Mg2PtSn [P63/mmc] was studied in PET-OMat-S (machine-learned potential), where its wavenumber of the lowest-lying optical phonon at the Brillouin zone centre (negative if imaginary) equals 52.28 1/cm.
HgZn2S3 (mercury zinc sulfide) [Fdd2] was studied in MACE-MPA-0+D3(BJ) (machine-learned potential), where its wavenumber of the lowest-lying optical phonon at the Brillouin zone centre (negative if imaginary) equals 31.81 1/cm.
Zr2Ta3C5 (zirconium tantalum carbide) [I4/mmm] was studied in PBEsol, where its wavenumber of the lowest-lying optical phonon at the Brillouin zone centre (negative if imaginary) equals 98.84 1/cm.
Within PBEsol, RaCoN3 [C2/m] is found to have a wavenumber of the lowest-lying optical phonon at the Brillouin zone centre (negative if imaginary) of 59.25 1/cm.
Within PET-OMAD-S (machine-learned potential), MgRh5Zn4 [P4/mmm] is found to have a wavenumber of the lowest-lying optical phonon at the Brillouin zone centre (negative if imaginary) of 68.42 1/cm.
Within PET-MAD-S 1.6 (machine-learned potential), InGa4AsSb4 [Cm] is found to have a wavenumber of the lowest-lying optical phonon at the Brillouin zone centre (negative if imaginary) of 45.28 1/cm.
Within PET-OMat-S (machine-learned potential), intermetallic Sc3Rh2Ag [P4/mmm] is found to have a wavenumber of the lowest-lying optical phonon at the Brillouin zone centre (negative if imaginary) of 74.54 1/cm.
Within PBEsol, intermetallic MgScCu2 [Fm-3m] is found to have a wavenumber of the lowest-lying optical phonon at the Brillouin zone centre (negative if imaginary) of 99.36 1/cm.
HfSn2GeO8 [Immm] was studied in SevenNet-0 (machine-learned potential), where its wavenumber of the lowest-lying optical phonon at the Brillouin zone centre (negative if imaginary) equals 93.35 1/cm.
Within PBEsol, YNb2B6 [P6/mmm] is found to have a wavenumber of the lowest-lying optical phonon at the Brillouin zone centre (negative if imaginary) of 209.0 1/cm.
Within SevenNet-l3i5 (machine-learned potential), intermetallic V4Al3 [I4/mmm] is found to have a wavenumber of the lowest-lying optical phonon at the Brillouin zone centre (negative if imaginary) of 87.16 1/cm.
intermetallic Au2PdSn [I-4m2] was studied in PBEsol, where its wavenumber of the lowest-lying optical phonon at the Brillouin zone centre (negative if imaginary) equals 59.27 1/cm.
trirutile zinc tantalate was studied in MACE-MPA-0 (machine-learned potential), where its wavenumber of the lowest-lying optical phonon at the Brillouin zone centre (negative if imaginary) equals 41.18 1/cm.
Within PBEsol, Zr3NbN3 [Cmcm] is found to have a wavenumber of the lowest-lying optical phonon at the Brillouin zone centre (negative if imaginary) of 107.5 1/cm.
Within PET-OMat-S (machine-learned potential), intermetallic Ta10Nb3 [P-1] is found to have a wavenumber of the lowest-lying optical phonon at the Brillouin zone centre (negative if imaginary) of 67.99 1/cm.
Within rVV10, Mo2SeTe3 [Cm] is found to have a wavenumber of the lowest-lying optical phonon at the Brillouin zone centre (negative if imaginary) of 22.27 1/cm.
intermetallic TiNiAl6 [C2/m] was studied in PET-OMat-S (machine-learned potential), where its wavenumber of the lowest-lying optical phonon at the Brillouin zone centre (negative if imaginary) equals 73.51 1/cm.
Within PBEsol, VFeGa [I4mm] is found to have a wavenumber of the lowest-lying optical phonon at the Brillouin zone centre (negative if imaginary) of 209.2 1/cm.
intermetallic ScZrRuFe [F-43m] was studied in MACE-MPA-0 (machine-learned potential), where its wavenumber of the lowest-lying optical phonon at the Brillouin zone centre (negative if imaginary) equals 167.0 1/cm.
Within EAM (force field), intermetallic Co4PtNi2 [R3m] is found to have a wavenumber of the lowest-lying optical phonon at the Brillouin zone centre (negative if imaginary) of 44.75 1/cm.
Within PET-OMat-S (machine-learned potential), HfZr2N [R-3m] is found to have a wavenumber of the lowest-lying optical phonon at the Brillouin zone centre (negative if imaginary) of 55.92 1/cm.
Within PET-OMat-S (machine-learned potential), intermetallic W2Co3Pt4 [C2/m] is found to have a wavenumber of the lowest-lying optical phonon at the Brillouin zone centre (negative if imaginary) of 76.72 1/cm.
intermetallic Au3In4Sn2 [I-4m2] was studied in PBEsol, where its wavenumber of the lowest-lying optical phonon at the Brillouin zone centre (negative if imaginary) equals 39.56 1/cm.
intermetallic TaW3Mo4 [Immm] was studied in EAM (force field), where its wavenumber of the lowest-lying optical phonon at the Brillouin zone centre (negative if imaginary) equals 85.04 1/cm.
Within PBEsol, Ag2PbBr4 (silver lead bromide) [C2/m] is found to have a wavenumber of the lowest-lying optical phonon at the Brillouin zone centre (negative if imaginary) of 12.06 1/cm.
K2TlCl3 [Immm] was studied in PET-OMAD-S (machine-learned potential), where its wavenumber of the lowest-lying optical phonon at the Brillouin zone centre (negative if imaginary) equals 45.45 1/cm.
intermetallic MnPd3Al4 [P4/mmm] was studied in r2SCAN (remark: doubtful), where its wavenumber of the lowest-lying optical phonon at the Brillouin zone centre (negative if imaginary) equals 78.62 1/cm.
Within PBEsol, Ag2PdCoF6 (silver palladium cobalt fluoride) [P-1] is found to have a wavenumber of the lowest-lying optical phonon at the Brillouin zone centre (negative if imaginary) of 65.95 1/cm.
Within PBEsol, La2YNi2B2N3 [I4/mmm] is found to have a wavenumber of the lowest-lying optical phonon at the Brillouin zone centre (negative if imaginary) of 105.9 1/cm.
Within PBEsol, intermetallic TiNbMnRu [F-43m] is found to have a wavenumber of the lowest-lying optical phonon at the Brillouin zone centre (negative if imaginary) of 220.9 1/cm.
YTlSSe [P63mc] was studied in PBEsol, where its wavenumber of the lowest-lying optical phonon at the Brillouin zone centre (negative if imaginary) equals 33.66 1/cm.
intermetallic Mg3In2Ga [Cmmm] was studied in SevenNet-l3i5 (machine-learned potential), where its wavenumber of the lowest-lying optical phonon at the Brillouin zone centre (negative if imaginary) equals 52.23 1/cm.